Calculated properties

r2SCAN gives a neutral Zr vacancy in ZrTi3CrC5 (R3m) (40-atom cell, from the pure elements) a defect formation energy of 6.70 eV. HSE06 predicts that neutral antisite tin on the silicon sublattice (site 5 of 6) in SnSi3C2Ge2 (Pm, #6) (vs. pure elements, 32 atoms/cell) (remark: doubtful: it includes the strain energy of another functional's geometry) has a defect formation energy of 1.07 eV. HSE06 gives a neutral magnesium vacancy defect (site 2 of 3) in Mg3Zr2Ga3 (Pmmm, #47) (vs. pure elements, 32 atoms/cell) (remark: doubtful: it includes the strain energy of another functional's geometry) a defect formation energy of 1.29 eV. HSE06 gives a neutral palladium vacancy defect (site 1 of 4) in Pd13Tl9 (P-3m1, #164) (44-site supercell, μ_Tl at the Tl-rich limit) (remark: doubtful: it includes the strain energy of another functional's geometry) a defect formation energy of 0.62 eV. TM gives a neutral Ga-on-Mg antisite in Ca2Mg3Ga (R-3m) (24-atom cell, from the pure elements) (remark: doubtful: it includes the strain energy of another functional's geometry) a defect formation energy of -0.56 eV. HSE06 gives a neutral titanium vacancy defect (next to 2 Cu, 8 Ti and 2 Zn) in Ti6CuZn (P4/mmm, #123) (vs. pure elements, 32 atoms/cell) (remark: doubtful: it includes the strain energy of another functional's geometry) a defect formation energy of 1.67 eV. PET-OMAD-S (machine-learned potential) gives a neutral nitrogen vacancy defect in CaTaNO2 (I4/mcm, #140) (vs. pure elements, 40 atoms/cell) a defect formation energy of 2.72 eV. r2SCAN gives neutral antisite germanium on the gold sublattice (next to 11 Au and 1 Ge) in Au8Ge (I4/mmm, #139) (27-site supercell, μ_Ge at the Ge-rich limit) a defect formation energy of 0.51 eV. HSE06 gives a neutral Zn interstitial in LaZnHfAs3 (P21/m) (24-atom cell, from the pure elements) (remark: doubtful: it includes the strain energy of another functional's geometry) a defect formation energy of 0.69 eV. PBEsol predicts that a neutral nitrogen vacancy defect (site 2 of 4) in Sc4InAlN6 (P2/m, #10) (vs. pure elements, 24 atoms/cell) has a defect formation energy of 2.66 eV. r2SCAN predicts that a neutral Sr-on-In antisite in SrPd4In (F-43m) (24-atom cell, from the pure elements) has a defect formation energy of -0.72 eV. rev-vdW-DF2 predicts that a neutral platinum vacancy defect in Pt2Pd3 (I4/mmm, #139) (25-site supercell, μ_Pd at the Pd-rich limit) (remark: doubtful: it includes the strain energy of another functional's geometry) has a defect formation energy of 1.21 eV. PET-MAD-S 1.6 (machine-learned potential) gives neutral antisite lanthanum on the gallium sublattice in LaGa3 (P6_3/mmc, #194) (24-site supercell, μ_Ga at the Ga-rich limit) a defect formation energy of 3.32 eV. vdW-DF2 predicts that a neutral aluminum vacancy defect (4-fold site) in Ga3AlN2P2 (P1, #1) (vs. pure elements, 32 atoms/cell) has a defect formation energy of 3.00 eV. MACE-MPA-0 (machine-learned potential) gives a neutral iodine self-interstitial in AgCu2I4 (P-42m, #111) (vs. pure elements, 28 atoms/cell) a defect formation energy of 0.65 eV. r2SCAN+D3(BJ)-ATM predicts that neutral hydrogen at an interstitial site in K3BiAs6Se12 (P-3, #147) (vs. pure elements, 44 atoms/cell) (remark: doubtful: it includes the strain energy of another functional's geometry) has a defect formation energy of 1.46 eV. AM05 gives neutral antisite cobalt on the vanadium sublattice in CaCo3V4O12 (Im-3, #204) (vs. pure elements, 40 atoms/cell) (remark: doubtful: it includes the strain energy of another functional's geometry) a defect formation energy of 3.98 eV. HSE06 gives a neutral Al vacancy (site 2 of 3) in Y2IrPt3Al4 (P-4m2) (40-atom cell, from the pure elements) (remark: doubtful: it includes the strain energy of another functional's geometry) a defect formation energy of 2.46 eV. HSE06 predicts that a neutral niobium vacancy defect in NbRhP (Pnma, #62) (vs. pure elements, 24 atoms/cell) (remark: doubtful: it includes the strain energy of another functional's geometry) has a defect formation energy of 1.72 eV. LDA gives neutral antisite gallium on the boron sublattice in Ga2BN3 (Imm2, #44) (vs. pure elements, 30 atoms/cell) (remark: doubtful: it includes the strain energy of another functional's geometry) a defect formation energy of 1.23 eV. LDA gives a neutral chlorine self-interstitial in argyrodite Li6PO5Cl (vs. pure elements, 52 atoms/cell) (remark: doubtful: it includes the strain energy of another functional's geometry) a defect formation energy of 5.36 eV. PBEsol gives neutral antisite indium on the scandium sublattice in ScCo2In (P4/mmm, #123) (vs. pure elements, 32 atoms/cell) a defect formation energy of 1.27 eV. PET-MAD-S 1.6 (machine-learned potential) predicts that neutral antisite bismuth on the palladium sublattice (site 1 of 4) in HfPd9Bi2 (P4/mmm, #123) (vs. pure elements, 24 atoms/cell) has a defect formation energy of 2.41 eV. OFR2 predicts that a neutral gallium vacancy defect (site 4 of 5) in Ga5AlAs3Sb3 (Cm, #8) (vs. pure elements, 36 atoms/cell) (remark: doubtful: it includes the strain energy of another functional's geometry) has a defect formation energy of 2.97 eV. LDA gives a neutral Rb vacancy in Rb2CaAgF6 (P4/mmm) (30-atom cell, from the pure elements) (remark: doubtful: it includes the strain energy of another functional's geometry) a defect formation energy of 5.48 eV. SevenNet-0 (machine-learned potential) predicts that a neutral In-on-P antisite (next to 4 Ga) in InGa3P3Sb (Pm) (32-atom cell, from the pure elements) has a defect formation energy of 1.43 eV. TM predicts that neutral antisite niobium on the titanium sublattice (site 1 of 4) in HfTi4NbN6 (P4mm, #99) (vs. pure elements, 48 atoms/cell) (remark: doubtful: it includes the strain energy of another functional's geometry) has a defect formation energy of 1.25 eV. r2SCAN predicts that neutral boron at an interstitial site in RuCoNiAl (I-4m2, #119) (vs. pure elements, 32 atoms/cell) has a defect formation energy of 0.29 eV. PBEsol gives a neutral iridium vacancy defect (13-fold site) in Ti5MnIr6 (Immm, #71) (vs. pure elements, 24 atoms/cell) a defect formation energy of 2.52 eV. r2SCAN+rVV10 predicts that a neutral selenium vacancy defect (site 4 of 7) in NbW3Se7Te (P3m1, #156) (vs. pure elements, 48 atoms/cell) has a defect formation energy of 2.53 eV. r2SCAN gives neutral antisite nickel on the niobium sublattice in NbNi5 (F-43m, #216) (24-site supercell, μ_Nb at the Nb-rich limit) a defect formation energy of 3.31 eV. HSE06 gives neutral hydrogen at an interstitial site in La6Rh2CoPt (R3, #146) (vs. pure elements, 30 atoms/cell) (remark: doubtful: it includes the strain energy of another functional's geometry) a defect formation energy of -0.57 eV.